{"formula": "wurtzite-structure Al0.75Sc0.25N with 6.25% cation-site occupancy by zirconium and 2.08% charge-compensating metal-site vacancies", "case": "uniform switching path through layered-hexagonal, (0001) film, ε_biax = -1%, one quasirandom Al32Sc12Zr3N48 cell", "xc": "r2SCAN+rVV10", "remark": "this method missed its lab check; real films switch at far lower fields", "forward intrinsic coercive field (maximum-slope estimate from the switching path) [MV/cm]": 24.3, "Ec,int from the path's maximum slope, backward direction [MV/cm]": 23.9}
{"formula": "clean AlN(10-10) surface", "case": "Mo atom (bonded to 6 C) of intact adsorbed Mo(CO)6, coverage 1.08 × 10¹⁴ cm⁻²", "xc": "HSE06 ΔSCF on r2SCAN+rVV10 geometries", "remark": "its lab check passed, but had no case like this; its calibration, in a metal, may not carry over; a bond of the surface opens; less sure for a transition metal in a compound", "binding energy Eb of the molybdenum 3d5/2 level with respect to the vacuum level of the surface without adsorbates (calibrated to one measured line) [eV]": 232.36}
{"formula": "amorphous indium-gallium oxide (3:1 In:Ga)", "case": "In atom (bonded to 5 O; to 6 O without the defect; 2.58 Å from the defect) at an O vacancy (charge 0; the missing O was bonded to 4 In; nearest metals In at 1.8 Å, In at 2.0 Å, In at 2.4 Å, In at 2.6 Å and In at 3.3 Å)", "xc": "DFT (r2SCAN)", "remark": "such values missed their lab check, which had only other elements; a learned potential made the glass; it may ionize in a larger cell; the sign means little, as η is near 1", "¹¹⁵In C_Q [MHz]": -156, "η (EFG)": 0.93}
{"formula": "tetragonal rutile stannic oxide", "case": "Co on the Sn site, charge 0, spin 1/2, about D2h symmetry, nucleus: Sn with 6 O at 2.06 to 2.09 Å, 3.68 Å from the atom with the most spin, mean of 4 alike", "xc": "PBEsol on HSE06 geometries", "remark": "the isotropic part lacks core polarization", "isotropic component of the tin-119 hyperfine tensor [MHz]": 0.44, "¹¹⁹Sn dipolar hyperfine coupling T (A∥ = a_iso + 2T) [MHz]": -0.25}
{"formula": "*NH3 → *NH2 + *H on N(CH3)2*-precovered Mo(321), 3.6 N(CH3)2* nm⁻²", "case": "in-plane cell area 1.11 nm²", "xc": "harmonic transition-state theory on rev-vdW-DF2", "remark": "this method missed its lab check on clean surfaces' barriers", "200 °C forward rate constant, log10(k/s⁻¹)": 7.9, "300 °C forward rate constant, log10(k/s⁻¹)": 8.7, "400 °C forward rate constant, log10(k/s⁻¹)": 9.3, "log10 of the backward rate constant in site⁻¹ s⁻¹ at 300 °C and unit coverages": -3.4}
{"formula": "Si(111), with one Cl on each top Si atom", "case": "etch step (*Si)2SiCl2 + Cl(g) → (*Si)SiCl3 + *Si• (Cl• breaking the Si-Si back bond; once the site has reacted with 1 Cl2), 1.15 nm² cell", "xc": "HSE06-D3(BJ)//r2SCAN+rVV10 with a ωB97M-V cluster correction", "remark": "r2SCAN+rVV10 missed its lab check on barriers; an adsorbed atom starts beneath the surface; includes the strain of a crowded layer; semilocal DFT tends to lower or remove radicals' barriers; without the halogen atom's spin-orbit coupling", "transition-state energy relative to the separated reactants [eV]": 0.37}
{"formula": "hydroxylated wurtzite ZnO(0001) surface with 5.6 OH per nm² in bridge sites", "case": "surface Zn atom (bonded to 4 O; 1.3 Å below the adsorbate-free surface's top heavy atom) beside the adsorbed product of the step OH* + HCOOH → O2CH* + H2O, coverage 0.92 × 10¹⁴ cm⁻²", "xc": "PBEsol ΔSCF on r2SCAN+rVV10 geometries", "remark": "the slab has an unscreened polarization field; the slab's own field lowers the top's lines by roughly 0.2 eV against the substrate's; its calibration, in a metal, may not carry over; the product may have lower forms", "binding energy Eb of the zinc 2p3/2 level with respect to the vacuum level of the surface without adsorbates (calibrated to one measured line) [eV]": 1024.69}
{"formula": "polar orthorhombic (Pca21) Hf0.5Zr0.5O2 with Y on 12.5% of the cation sites and F on 6.25% of the anion sites", "case": "σ = 0, Hf14Zr14Y4O60F4 SQS (one configuration), monodomain, direction 1 = longest axis, direction 3 = +P defined from the fluorite structure", "xc": "hybrid DFT (HSE06)", "remark": "not checked against measurements", "piezoelectric tensor element e33 [C/m²]": -1.18, "piezoelectric tensor element e31 [C/m²]": -1.72, "piezoelectric tensor element e32 [C/m²]": -1.36, "piezoelectric tensor element e15 [C/m²]": -0.29, "piezoelectric tensor element e24 [C/m²]": 0.52}
{"formula": "bare Al(111)", "case": "Pt atom (in C8H13Pt; bonded to 7 C, and to Al of the surface) of the adsorbed product of the step Pt(MeCp)Me3 → Pt(MeCp)Me2* + Me*, coverage 0.91 per nm²", "xc": "RPBE ΔSCF on r2SCAN+rVV10 geometries", "remark": "its lab check passed, but had no case like this; its calibration, in a metal, may not carry over; the product may have lower forms; less sure for a transition metal in a compound", "EB(Pt 4f7/2) (EF = 0, calibrated to one experimental line) [eV]": 72.67}
{"formula": "reaction SiH3N(CH3)2* → N(CH3)2* + SiH3* on Co/Si-terminated CoSi(100) precovered with 0.6 iPr-dad per nm²", "case": "1.56 nm² cell, iPr-dad: 1,4-diisopropyl-1,4-diazabutadiene", "xc": "harmonic transition-state theory on rev-vdW-DF2", "remark": "this method missed its lab check on clean surfaces' barriers; only an estimate, as no saddle converged; may be too fast, as any rise to the separated fragments isn't counted", "log10(reaction probability per collision from the gas) at 300 °C, site blocking by the layer ignored": 0.0}
{"formula": "O interstitial in amorphous In-Ga-Zn-O (In:Ga:Zn = 1:1:2)", "case": "where, in charge state 0, a peroxide bond joins an O lying 1.97 and 2.05 Å from two Ga atoms to an O lying 1.92 Å from Ga and 1.95 Å from Zn", "xc": "DD-PBE0", "remark": "a learned potential made the glass; not checked against measurements, and a related check on crystals missed; a single hole may be bound too weakly; one site in one model; includes a lasting rearrangement of the glass; a lower form of another sort isn't counted", "charge-state transition level (−/2−) under the CBM [eV]": 1.90, "charge-state transition level (−/2−) referenced to the VBM [eV]": 1.60}
{"formula": "pristine RuAl(110)", "case": "ordered monolayer of the alcohol C18H38O (R-OH → RO* + ½ H2, R = octadecyl), coverage 3.99 molecules nm⁻², 1 per surface cell", "xc": "r2SCAN+rVV10 on rev-vdW-DF2 geometries", "remark": "not checked against measurements; r2SCAN+rVV10's magnetism here may be an artefact", "reaction energy per molecule relative to the uncoated surface and gas-phase molecules (negative = favorable) [eV]": -2.59, "substrate work function before coating [eV]": 4.81}
{"formula": "gas-phase dissociative ionization e⁻ + MoO2(NH2)(iPr-amd) → MoO(NH2)(iPr-amd) + O⁺ + 2 e⁻", "case": "iPr-amd: N,N'-diisopropylacetamidinato", "xc": "ωB97M-V//ωB97X-D3(BJ)", "remark": "not checked against measurements", "thermodynamic energy threshold E_thr at 0 K [eV]": 19.23}
{"formula": "NiAl (nickel monoaluminide)", "sg": "Pm-3m", "case": "C-O pair (both atoms off-center substitutionals on Ni sites), isostructural with CsCl, 108 atomic sites per supercell", "xc": "DFT (r2SCAN)", "remark": "not checked against measurements; the lone C has another site of nearly the same energy; may include binding to the vacancies beside the guests; the two sharing one site, which wasn't tried, may be lower; only an order of magnitude, with no vibrational entropy", "equilibrium log₁₀[c_pair/(c1 c2)] in dilute solution at 100 °C (c1 and c2 for unpaired atoms, all concentrations per host atom)": 18.0, "equilibrium log₁₀[c_pair/(c1 c2)] in dilute solution at 400 °C (c1 and c2 for unpaired atoms, all concentrations per host atom)": 9.8}
{"formula": "SiHCl3/β-Si3N4(0001) adsorption system, bare surface", "case": "associative (non-dissociative) adsorption at 0.67 nm⁻²", "xc": "ωB97M-V//r2SCAN+rVV10", "remark": "not checked against measurements; the surface is metastable, as it has a lower form; at best metastable, as a reacted form is lower in r2SCAN+rVV10", "adsorption energy, negative when adsorption is favourable [eV]": -3.29}
{"formula": "sapphire (aluminium oxide)", "case": "La on the Al site, spin magnetic moments of 2 and 1 μB in charge states +2 and +1, respectively", "xc": "DD-r2SCAN", "generalised configuration coordinate offset ΔQ between the +2 and +1 charge states [amu^½ Å]": 2.26, "maximum displacement of any atom between the q = +2 and q = +1 geometries [Å]": 0.22}
{"formula": "the reaction cyclo[CH(CH3)CH2N(CH3)2SiHO]* → SiHOCH(CH2N(CH3)2)(CH3)* on Ni(111)", "xc": "RPBE//rev-vdW-DF2", "remark": "only an estimate, as no saddle converged; the top lies below the separated reactants or products", "reaction barrier measured from the adsorbed reactant [eV]": 0.30}
{"formula": "gas-phase reaction MoH2Cp2 + Si(OCH3)(OSiH3)3 → MoH(CH3O)Cp2 + SiH(OSiH3)3", "case": "second reactant: a molecular model of a methoxy group; surface modeled: silica", "xc": "PW6B95-D3(BJ)//ωB97X-D3(BJ)", "remark": "not checked against measurements", "enthalpy of activation at 298 K (singlet pathway, from separated reactants) [kJ mol⁻¹]": 162.1}
{"formula": "tetragonal strontium titanium oxide", "sg": "I4/mcm", "case": "Pd on the Ti site, charge -2, spin 1, about Ci symmetry, nucleus: Ti with 6 O at 1.80 to 2.02 Å, 3.9 Å from the atom with the most spin, mean of 4 alike", "xc": "r2SCAN on HSE06 geometries", "remark": "hardly checked against measurements for such a metal; much of the isotropic part may be the PAW potential's error; some of the distortion may be the host's own; the orbital term is left out, and may be large; in a test radical the isotropic part was over 25% off the all-electron value", "A_iso(⁴⁷Ti) [MHz]": -4.37}
{"formula": "O adsorbed on clean Ag(111), coverage 1.2 nm⁻²", "case": "removal of one surface atom as AgO(g), surface area of 0.86 nm² per cell", "xc": "RPBE//r2SCAN+rVV10", "remark": "not checked against measurements; an upper bound", "E_removal (easiest site found, any ligands from the surface) [eV]": 3.27}
{"formula": "amorphous In-Zn oxide (In:Zn = 1:2)", "case": "O atom (of those within 4 Å) whose 1s level changes most at an O vacancy (charge 0)", "xc": "DFT (r2SCAN)", "remark": "such values missed their lab check; a learned potential made the glass; some sites may ionize in a larger cell; some sites aren't minima in HSE06; some sites include a lasting rearrangement of the glass", "mean abs(C_Q) of ¹⁷O bonded to 1 In and 3 Zn (9 sites) [MHz]": 1.99}
{"formula": "monoclinic hafnium dioxide", "sg": "P21/c", "case": "Lu on the Hf site, charge 0, spin 1/2, about C1 symmetry, nucleus: Hf with 7 O at 2.04 to 2.20 Å, 2.11 Å from the atom with the most spin", "xc": "PBEsol on HSE06 geometries", "remark": "a lower, rearranged state exists", "N↑ − N↓ in the atom's Voronoi cell [electrons]": -0.011}
{"formula": "clean AlAs(001)-c(4×4)β", "case": "reaction SiH4(g) → SiH3* + H* (dissociative adsorption) at the two atoms of one dimer (bare As and bare As), the dimer is the middle one of its block, 1.28 nm² cell", "xc": "HSE06-D3(BJ)//r2SCAN+rVV10", "remark": "r2SCAN+rVV10 missed its lab check on barriers", "intrinsic activation energy (adsorbed state to transition state) [eV]": 1.56, "transition-state energy relative to the separated reactants [eV]": 1.23, "overall activation energy (maximum energy increase from any state to any later state) [eV]": 1.56}
{"formula": "interstitial H in non-crystalline In-Ge oxide of metal ratio In:Ge = 5:1", "case": "averaged across sites", "xc": "r2SCAN + transition-state theory", "remark": "a learned potential made the glass; not checked against measurements; only 5 of 18 sites gave a value; in r2SCAN it would probably ionise first at some sites", "log10 k_hop(100 °C) in s⁻¹, minimum-Ea transfer of H from a metal cation to a lattice oxygen giving OH, charge state -1": 5.4, "log10 k_hop(250 °C) in s⁻¹, minimum-Ea transfer of H from a metal cation to a lattice oxygen giving OH, charge state -1": 7.5, "log10 k_hop(400 °C) in s⁻¹, minimum-Ea transfer of H from a metal cation to a lattice oxygen giving OH, charge state -1": 8.6}